First-principles data

crystal & space group & case & theory & result \\
\hline
Ga$_{2}$ZnRh$_{3}$(1 1 1) surface & P4/mmm & - & r2SCAN & surface energy 1.98 J/m^2 \\
Cu$_{7}$CaO$_{8}$ & P4$_{2}$/m & - & r2SCAN+U & enthalpy of formation -1.07 eV per atom \\
ZnCdSbAs & Pca2$_{1}$ & - & strained cells' stresses (r2SCAN) & longitudinal (P-wave) modulus fed into AMSET 95 GPa \\
Rh3AlBi2 & P-62m & (0001) surface & r2SCAN+rVV10 & surface energy 0.93 J/m^2 \\
BeMg$_{3}$S$_{4}$ & P$\bar{4}$3m & temperature: 300 & HSE06 & HSE06 BTE lattice thermal conductivity κ$_{L}$ in the best-conducting direction at room temperature 25.07 W/mK; isotopically pure mean κ$_{L}$ at room temperature (HSE06, BTE) 26.15 W/mK; four-phonon scattering rate normalized to the total rate for heat-carrying phonons at room temperature (BTE at the HSE06 level) 7.5 %; Λ$_{50}$ at room temperature (phonon BTE, HSE06) 76.8 nm; HSE06 lattice thermal conductivity in the a direction at room temperature from the phonon BTE 25.07 W/mK; κ$_{L}$ along b at room temperature (BTE, HSE06) 25.07 W/mK \\
iron orthotantalate (FeTaO$_{4}$) & P2$_{1}$/c & - & r2SCAN+U & enthalpy of formation -2.56 eV per atom \\
VTaCu$_{2}$Ag$_{2}$Cs$_{2}$Te$_{8}$ & P2$_{1}$ & - & DD-r2SCANH with spin-orbit coupling & calculated VBM–CBM gap 1.50 eV \\
Rb4Pt3S5 & R3c & - & r2SCAN & bulk modulus K 26 GPa \\
AlInO$_{3}$ & P6$_{3}$/mmc & - & r2SCAN & shear modulus 99 GPa; Young's modulus E 256 GPa \\
GaAgOS & P2$_{1}$/c & - & HSE06 with spin-orbit coupling where it matters, averaged at 300 K, over all directions & HSE06 mean hole effective mass m$_{h}$* 1.45 m0 \\
TiNiSi$_{2}$O$_{7}$ & P1 & - & r2SCAN+U & shear modulus 84 GPa; Young's modulus E 215 GPa \\
AlMg$_{2}$CuTe$_{4}$ & I$\bar{4}$2m & - & HSE06 & mean atomic volume 30.6 Å^3/atom \\
SnBeAg$_{2}$Te$_{4}$ & I$\bar{4}$2m & temperature: 300 & Boltzmann equation in PET-MAD, on a structure that the potential relaxed and DFT didn't & direction-averaged lattice thermal conductivity at room temperature from the phonon BTE with a machine-learning interatomic potential 3.04 W/mK; phonon thermal conductivity in the direction of highest conductivity at room temperature from Boltzmann transport calculations with an ML potential 3.19 W/mK; min. principal κ$_{L}$ (300 K, BTE, MLIP) 2.73 W/mK; κ$_{L}$,max/κ$_{L}$,min at room temperature (MLIP, BTE) 1.17; orientation-averaged phonon thermal conductivity at room temperature excluding phonon-isotope scattering (BTE with MLIP force constants) 3.07 W/mK; mean relative phonon linewidth at room temperature (BTE, machine-learning potential) 1.81 % \\
PdBe2 & I4/mmm & spin-orbit: if heavy & isotropic Eliashberg theory in r2SCAN & isotropic Migdal–Eliashberg critical temperature 2.6 K \\
MoVSc$_{2}$C$_{4}$(01$\bar{1}$8) surface & R$\bar{3}$m & - & r2SCAN & surface energy 1.86 J/m^2 \\
SrSi2 & P42/mmc & - & r2SCAN & net magnetization 0.00 μB/atom \\